First-principles data

r2SCAN+rVV10 predicts that initially bare AlN(10-10), after adsorbing 9.7 HCl per nm² (0.93 nm² cell) (remark: a rebuilt layer, which a real surface needn't reach; from a provisional projection) has an average Cl–Al ICOHP of added Cl bonded to 1 Al of -7.38 eV.